First-principles data

compound  space group  case  method  remark  result
B2 IrAl  -  -  BLYP  -  Fermi-surface average of v_F 3.977 10⁵ m/s
CrB-type CaSi  -  4 GPa  DFT (LDA)  doubtful  Fermi-surface average of v_F 3.402 10⁵ m/s
AuAg2Sb  P3m1, #156  -  DFT (r2SCAN)  doubtful  Fermi-surface average of v_F 11.44 10⁵ m/s
tetragonal HfH2  -  -  DFT (PBE)  doubtful  Fermi-surface average of v_F 4.789 10⁵ m/s
B2 ScAg  -  -  DFT (PBEsol)  doubtful  Fermi-surface average of v_F 4.494 10⁵ m/s
L12 YPt3  Pm-3m, #221  -  DFT (PBEsol)  doubtful  Fermi-surface average of v_F 4.033 10⁵ m/s
L12 YIn3  -  -4.5% biaxial strain parallel to (001)  DFT (PBEsol)  doubtful  Fermi-surface average of v_F 6.445 10⁵ m/s
TaGa3  I4/mmm, #139  -  DFT (r2SCAN)  doubtful  Fermi-surface average of v_F 3.869 10⁵ m/s; direction-averaged ω_p 2.437 eV; intraband plasma frequency ω_p (E ∥ c) 2.414 eV; ρ × λ parallel to the c axis 38.09 10⁻¹⁶ Ω m²
CsCl-type OsSi  -  -  revPBE  -  Fermi-surface average of v_F 8.535 10⁵ m/s
AuCu3-type LuPd3  -  -  DFT (PBE)  -  Fermi-surface average of v_F 4.078 10⁵ m/s
NiCu3  Pm-3m  -  vdW-DF-cx  doubtful  Fermi-surface average of v_F 4.406 10⁵ m/s
hcp Mg  P6_3/mmc, #194  -  AM05  doubtful  Fermi-surface average of v_F 9.126 10⁵ m/s
RhGa3  Pm-3m, #221  in the RhAl3 lattice  DFT (r2SCAN)  doubtful  Fermi-surface average of v_F 4.689 10⁵ m/s
In2Cu  P-3m1, #164  -  DFT (r2SCAN)  doubtful  Fermi-surface average of v_F 11.14 10⁵ m/s
IrSn2  Fm-3m  -  DFT (PBEsol)  doubtful  Fermi-surface average of v_F 7.581 10⁵ m/s
Ti2CuAl  P4/mmm, #123  -  DFT (PBE)  doubtful  Fermi-surface average of v_F 2.454 10⁵ m/s
TiOs  Pm-3m  on the lattice of HfOs  rev-vdW-DF2  doubtful  Fermi-surface average of v_F 5.153 10⁵ m/s
NbC  P6_3/mmc, #194  -  DFT (PBEsol)  doubtful  Fermi-surface average of v_F 4.271 10⁵ m/s
L12 TiPd3  Pm-3m, #221  -  vdW-DF-cx  -  Fermi-surface average of v_F 2.515 10⁵ m/s
AgAl3  P4/mmm  -  rSCAN  doubtful  Fermi-surface average of v_F 9.863 10⁵ m/s
rock-salt ZnSe  -  -  rSCAN  -  Fermi-surface average of v_F 4.577 10⁵ m/s; E − E_ZB 334.8 meV atom⁻¹
Ag2CuIn  I-4m2, #119  -  DFT (r2SCAN)  doubtful  Fermi-surface average of v_F 13.38 10⁵ m/s
Ti2PtAl  P3m1, #156  in the Ti2CuAl lattice  DFT (r2SCAN)  doubtful  Fermi-surface average of v_F 2.919 10⁵ m/s
L12 PdCu3  -  biaxially strained by +1.6% in the (001) plane, cell otherwise fixed  DFT (r2SCAN)  doubtful  Fermi-surface average of v_F 7.260 10⁵ m/s